First-principles data

| formula | symmetry | system | method | remark | result |
|---|---|---|---|---|---|
| α-quartz silicon(IV) oxide | - | pair made of the F interstitial and the H interstitial (Fᵢ–Hᵢ), charge -1, spin 1/2, about C1 symmetry, nucleus: O with 2 Si at 1.60 to 1.62 Å, 2.57 Å from the atom with the most spin, the higher in isotropic coupling's size of 2 such | DFT-HSE06 | this charge is never the stable one | site-projected net spin of p character (PAW sphere) 0.010 electrons |
| gaseous Ru(EtCp)Et(CO) | - | name: carbonyl(ethyl)(ethylcyclopentadienyl)ruthenium | ωB97M-V//ωB97X-D3(BJ) | - | Ru 4d character of the orbital vacated on vertical ionization 76 %; C 2p character of the orbital vacated on vertical ionization 15 %; RMS radius of the vertically ionized orbital 1.4 Å |
| SiMeCl3 adsorbed on bare W(110) | - | coverage 0.88 per nm², intact | r2SCAN+rVV10 | at best metastable, as a reacted form is lower in r2SCAN+rVV10 | surface deformation energy 0.08 eV; E(adsorbate in adsorbed geometry) − E(relaxed free adsorbate) 0.04 eV; E_int between the deformed adsorbate and surface -0.90 eV; non-local van der Waals contribution to the adsorption energy -0.51 eV |
| inward diffusion of B at the Al-terminated Al3Ta(110) surface | - | 1.4 B atoms/nm², from its most stable site on the surface to that up to 2.15 Å deep | RPBE + harmonic transition-state theory on rescaled rev-vdW-DF2 geometries and vibrations | not checked against measurements; a lower route may have been missed; the saddle leads to a state with a displaced host atom | log₁₀[k(200 °C)/s⁻¹] 7.6; log₁₀[k(300 °C)/s⁻¹] 8.5; log₁₀[k(400 °C)/s⁻¹] 9.2 |
| amorphous InGaZnO4 of low density (5.53 g/cm³) | - | O atom (bonded to 3 In and 1 Zn; 3.21 Å from the defect) at an O vacancy holding one H (charge -1; as H on metal; the missing O was bonded to 3 In and 1 Ga; nearest metals Zn at 1.4 Å, In at 1.8 Å, In at 2.3 Å, Ga at 3.0 Å and Ga at 3.5 Å) | HSE06 on r2SCAN geometries | such values missed their lab check; a learned potential made the glass; metals trap two of the electrons, and in HSE06 such forms are almost never as stable as charge +1; includes a lasting rearrangement of the glass | ¹⁷O NMR quadrupolar coupling parameter C_Q -1.85 MHz |
| AlCl* + H* -> Al* + HCl* on CoAl(110) (Al/Co termination) | - | - | rev-vdW-DF2 | this method puts whole depositions too far uphill | reaction energy at infinite separation of the adsorbed species 2.52 eV |
| gamma-InSe | R3m | H on Se's site, on the 3a site with 3 In neighbours at a mean 2.65 Å | DFT-HSE06 | a further charge may be stable; this method missed its lab check | highest stable charge state 1 e; lower end of the stable charge-state range -1 e |
| Σ7 (111) twist grain boundary in rock-salt TiN | - | - | DFT-r2SCAN | - | largest interstitial void radius, measured to the nearest nucleus 1.86 Å |
| amorphous TiO2 with 4.1 OH per nm² | - | reaction [C5H7O2]* + Ru(tmm)(CO)3 → [C5H7O2]Ru(tmm)(CO)2* + CO (Ru(tmm)(CO)3 = tricarbonyl(trimethylenemethane)ruthenium) at a full inhibitor layer of acetylacetone (enol) (bound by Hacac + OH* → C5H7O2* + H2O; 2.0 per nm²), less one molecule per cell,, 1.46 nm² cell, gas at 10 Pa | transition-state theory on r2SCAN+rVV10 | not checked against measurements; an unconfirmed saddle; one patch of a glass that a learned potential made; with estimated vibrations | log10 of the net rate per site in s⁻¹ at 150 °C, ignoring competing reactions -17.0; log10 of the net rate per site in s⁻¹ at 250 °C, ignoring competing reactions -13.9; log10 of the net rate per site in s⁻¹ at 350 °C, ignoring competing reactions -11.8 |
| C at the Σ9 (221)[11̄0] symmetric tilt boundary in face-centred cubic Cu | - | interstitially segregated, 1.3 solute atoms per square nanometre | LAK + Landauer transport | the same calculation in r2SCAN missed its lab check on pure metals' clean boundaries; may not be converged | additional specific resistance due to the solute 0.081 fΩ m²; RA product 0.335 fΩ m²; mean reflection coefficient for electrons 27.6 %; specific Landauer conductance (per unit area) 0.8241 ×10¹⁵ S/m² |
| reaction 3 Cu(P(CH3)3)Cp(g) + 4 Al(C2H5)3(g) → Cu3Al(s) + 3 AlCp(g) + 3 P(CH3)3(g) + 12 C2H4(g) + 6 H2(g) | - | - | RPBE//rev-vdW-DF2 | this method missed its lab check, putting depositions too far uphill | ΔEel for the reaction 9.59 eV; thermodynamic driving force as ΔG of reaction at 200 °C, each gas at 1 bar -2.67 eV; thermodynamic driving force as ΔG of reaction at 300 °C, each gas at 1 bar -4.82 eV; thermodynamic driving force as ΔG of reaction at 400 °C, each gas at 1 bar -6.95 eV |
| bare AlN(10-10) | - | surface Al atom (bonded to 3 N, and to C of the adsorbate; 0.1 Å above the adsorbate-free surface's top heavy atom) beside intact adsorbed GaMe3, coverage 1.08 per nm² | r2SCAN ΔSCF on r2SCAN+rVV10 geometries | its lab check passed, but had no case like this; partly dissociated, with a bond stretched by over 18%; its calibration, in a metal, may not carry over; at best metastable, as a reacted form is lower | Al 2p3/2 XPS peak position on a binding-energy scale zeroed at the adsorbate-free surface's vacuum level and calibrated with one measured line 77.56 eV |
| cubic boron monoarsenide | - | F interstitial (Fᵢ), q = -1, without phonon-carrier scattering | PBEsol (partly with r2SCAN force constants) + T-matrix and Boltzmann transport | the same calculation in r2SCAN missed its lab check on dopants that give free carriers | critical defect density nc for a 10% loss of lattice thermal conductivity (LTC) at room temperature 1.6e+18 per cm³; critical defect density nc for a 50% loss of lattice thermal conductivity (LTC) at room temperature 1.8e+19 per cm³ |
| SiBrCl adsorbed on Si-terminated tetragonal MoSi2(112) | - | - | rev-vdW-DF2 | - | net charge of the adsorbed species by Bader analysis -0.13 e; adsorption-induced work function change at a coverage of one adsorbate per 1.24 nm² 0.34 eV; top harmonic vibrational frequency of the adsorbed species 491 cm^-1 |
| AlCpCl2 adsorbed on Al/Ni-terminated NiAl(110) | - | - | RPBE//rev-vdW-DF2 | the same calculation in rev-vdW-DF2 missed its lab check | energy of adsorption (negative = exothermic) -0.31 eV; formation energy ΔEf with respect to solid aluminum and gaseous CH₄, HCl and H₂ 4.12 eV |
| interstitial H in amorphous In-Ga-Zn oxide (In:Ga:Zn = 3:2:1) | - | charge +1, as a hydroxyl whose O is bonded to In at 2.07 Å, In at 2.14 Å, with the next O 2.0 Å from H | DFT-r2SCAN | a learned potential made the glass; this method's wavenumbers just missed their lab check | harmonic ν(O-H) 3520 cm^-1; r(O–H) 0.976 Å; QB(H) 0.61 e |
| gas-phase reaction BH3(py) → BH3 + pyridine | - | py: pyridine | a collision-limit estimate on ωB97M(2)//PBE0-D3(BJ) | not checked against measurements | maximum possible log10 k∞ at 200 °C, k∞ in s⁻¹ 2.1; maximum possible log10 k∞ at 300 °C, k∞ in s⁻¹ 4.8; maximum possible log10 k∞ at 400 °C, k∞ in s⁻¹ 6.7 |
| monolayer H-MoTe2 on a polar monolayer of α-In2Se3-type Ga2S3 | - | 1×1 on 1×1 cells, the polar layer strained to fit, the polar layer's dipole away from H-MoTe2, which lies on its sixfold side | rev-vdW-DF2 with spin-orbit coupling | not checked against measurements | E_VBM(K) − E_vac (top side) -4.979 eV; layer-projected weight of the valence band maximum (VBM) on layer 1 from the bottom 2 %; layer-projected weight of the valence band maximum (VBM) on layer 2 from the bottom 98 %; M-point conduction-band minimum (CBM) measured from the upper-surface vacuum level -4.811 eV; fraction of the CBM state localized on layer 1 from the bottom 92 %; fraction of the CBM state localized on layer 2 from the bottom 8 % |
| the reaction Ni(CH2CHCH2)* → Ni(CH2CHCH)* + H* on Ni-terminated δ-Ni2Si(100) (axes b < a < c) | - | - | rev-vdW-DF2 | - | C-H bond length in the transition state (breaking bond) 1.80 Å; modulus of the imaginary harmonic frequency of the transition structure on a rigid slab 767 cm^-1; Bader charge on the adsorbate in the transition state (net) -0.46 e; ZPE correction to Ea,fwd -0.15 eV |
| adsorbate-free Si(100) with buckled Si-Si dimers in a p(2×2) arrangement | - | surface Si atom (bonded to 3 Si, and to Si of the adsorbate; 0.3 Å below the adsorbate-free surface's top heavy atom) beside reacted SiHCl3 (split into Cl2HSi (on Si) and Cl (on Si)), at a coverage of 0.85/nm² | r2SCAN+rVV10 | other products may be lower | minimum Si–Si bond length 2.35 Å; longest Si–Si bond 2.41 Å; length of the Si–Si bond to the adsorbate 2.33 Å |
| proton forming a bond with one N atom in the 180° (101̄0) domain wall of wurtzite-structured GaN | - | zigzag inversion domain boundary (IDB*), charge state q = +1, one defect per 99 Å² of wall, planar wall motion | HSE06 on r2SCAN+rVV10 geometries | not checked against measurements | domain-wall propagation barrier in the absence of the defect, at equal wall area 3.425 eV |
| orthorhombic TiSi₂ (titanium disilicide) | Fddd | Ge dopant on a Si site (Ge_Si), cell axes in order of increasing length a, b, c | RPBE | not checked against measurements | ΔEf relative to the most stable Ge site (Ti-rich limit set by E_f = 0 for a native defect) 0.00 eV; ΔEf relative to the most stable Ge site (Si-rich limit set by E_f = 0 for a native defect) 0.14 eV; formation energy above that of the most favorable Ge site, for chemical potentials at the middle of their allowed range 0.00 eV |
| adsorbed atomic H on substrate-free monolayer MoS₂ | - | surface coverage 0.72 /nm² | r2SCAN+rVV10 | - | surface deformation energy 0.37 eV; E_int between the deformed adsorbate and surface -1.13 eV; non-local van der Waals contribution to the adsorption energy -0.03 eV; zero-point energy change upon adsorption (ΔZPE) 0.21 eV; top harmonic vibrational wavenumber of the adsorbate 2136 cm^-1 |
| appearance of N⁺ from gas-phase NO under electron impact (co-products: O + 2 e⁻) | - | - | r2SCAN-D4//ωB97X-D3(BJ) | not checked against measurements | 0 K thermochemical limit for the reaction 21.26 eV |
| gaseous TiClBr⁻ | - | quartet, anion of: bromochlorotitanium | ωB97M-V//ωB97X-D3(BJ) | a ground state's spin is unsure; the ion may have a lower form | ΔEel(quartet → doublet) -0.13 eV |
| amorphous HfO2 with 6.7 OH per nm² | - | surface Hf atom (bonded to 6 O, and to N of the adsorbate; 1.4 Å below the adsorbate-free surface's top heavy atom) beside intact adsorbed Hf(NMe2)4, coverage 0.84 per nm² | r2SCAN ΔSCF on r2SCAN+rVV10 geometries | its lab check passed, but had no case like this; one small patch, and a learned potential made the glass; at best metastable, as a reacted form is lower; a bond of the surface opens; less sure for a transition metal in a compound | Hf 4f7/2 CLS relative to the substrate component 0.56 eV; Hf 4f7/2 XPS shift due to initial-state effects, measured from the substrate's own peak 0.43 eV; final-state contribution to the Hf 4f7/2 core-level shift relative to the substrate peak 0.13 eV |
| Sr-Zr co-doped wurtzite AlN with 8.33% Sr and 8.33% Zr on the cation sites | - | fully relaxed, single Al₄₀Sr₄Zr₄N₄₈ SQS | DFT-PBEsol | - | static relative permittivity εr normal to c at constant strain 10.01; static k value along c at fixed strain 12.57 |
| wurtzite AlN with Mg on 8.33% of the cation sites and Zr on 8.33% of the cation sites | - | stress-free, one quasi-random Al40Mg4Zr4N48 cell | DFT-HSE06 | not checked against measurements | a 3.176 Å; cell length c 4.997 Å |
| electron-impact ion-pair formation from gas-phase SiBrI₃ giving SiBrI₂⁺ and I⁻ | - | - | ωB97M-V//ωB97X-D3(BJ) | not checked against measurements | 0 K thermochemical limit for the reaction 7.21 eV |
| In-Ga-Zn oxide (amorphous, 1:1:4 metal atomic ratio) | - | Zn atom (bonded to 4 O; 2.40 Å from the defect) at an O vacancy (charge +2; the missing O was bonded to 1 In and 3 Zn; nearest metals Zn at 2.4 Å, Zn at 2.4 Å, Zn at 2.4 Å, In at 2.6 Å and Zn at 3.1 Å) | HSE06 on r2SCAN geometries | such values missed their lab check; a learned potential made the glass; includes a lasting rearrangement of the glass | ⁶⁷Zn C_Q 26.4 MHz |
| adsorbate-free Ru (0001) facet | - | S atom (in OS; bonded to O, and to 2 Ru of the surface) of reacted SOCl2 (split into OS (on Ru) and 2 × Cl (on Ru)), at a coverage of 0.99/nm² | r2SCAN ΔSCF on r2SCAN+rVV10 geometries | other products may be lower | S 2p3/2 core-level binding energy relative to EF (calibrated against one experimental peak) 162.78 eV |
| 4H-SiC | P63mc | Ir on Si's site, 4H polytype, hexagonal (h) Si site, charge +1, no free-carrier scattering, 1e20 defects/cm³, averaged over directions | PBEsol (partly with r2SCAN force constants) + T-matrix and Boltzmann transport | the same calculation in r2SCAN missed its lab check on dopants that give free carriers; the defect's scattering is probably a little low; from a small supercell, whose images affect the defect strongly; the force constants are rough | lattice thermal conductivity (T = 300 K, boundary mean free path Λb = 20 nm) 25.1 W/mK; lattice thermal conductivity (T = 300 K, boundary mean free path Λb = 100 nm) 53.5 W/mK; lattice thermal conductivity (T = 300 K, boundary mean free path Λb = 1000 nm) 82.7 W/mK |